Q: What does DFT (LDA) give for Cr2 La1 O6 Y1 (No. 123) (remark: not the ground state)?
A: The largest spin moment on one atom is 2.789 μB.

Task: estimate the DFT-PBE result for Cd1 Fe1 Mg6 O8 (No. 123).
Answer: largest spin moment on one atom 3.545 μB

Task: estimate the DFT-HSE06 result for O6 Pb2 Ru1 Ti1 (No. 25).
Answer: largest spin moment on one atom 1.108 μB

Task: estimate the DFT-PBEsol result for Ca2 Mn1 O6 Ti1 (No. 123).
Answer: largest spin moment on one atom 2.281 μB

Task: estimate the r2SCAN+rVV10 result for MnHfO3 (R-3).
Answer: largest spin moment on one atom 4.528 μB

Q: What does DFT-r2SCAN give for beta-TeVO4?
A: The largest spin moment on one atom is 1.050 μB.

Task: estimate the PBE+U result for Co1 Cs4 F12 Mn3 (No. 166).
Answer: largest spin moment on one atom 4.660 μB

Task: estimate the DFT-PBEsol result for NiAs-type MnSe (+2% biaxial strain in the (0001) plane).
Answer: largest spin moment on one atom 4.091 μB